Calculations on the neutral tin self-interstitial (Snᵢ) in Ni-Ga-Sn compound NiGaSn (F4̄3m) (24-atom host supercell, chemical potentials taken from the elemental phases) with DFT (r2SCAN) yield a formation enthalpy of 3.23 eV.
Calculations on the neutral zirconium vacancy (V_Zr) (next to 3 Al, 12 Ni and 1 Zr) in Zr-Ni-Al compound Zr₃Ni₈Al (Cm) (36-atom host supercell, chemical potentials taken from the elemental phases) with DFT (PBEsol) yield a formation enthalpy of 2.06 eV.
With MACE-MPA-0 (machine-learned potential), we obtain for Ni₂Ta₂GeSi (Pmc2₁) a cell volume per atom of 13.8 Å3/atom.
With WC, we obtain for the In-Sn compound In₆Sn₇ (R3̄m) a mean density of states in a window of roughly ±0.4 eV centred on E_F of 0.492 states/eV per atom.